DFT results

Formula	Symmetry	Case	Functional	Remark	Highest zone-center phonon [cm⁻¹]
lithium bismuthate	R$\bar{3}$	same cell size and shape as LiNbO$_{3}$	r2SCAN	without LO-TO splitting	619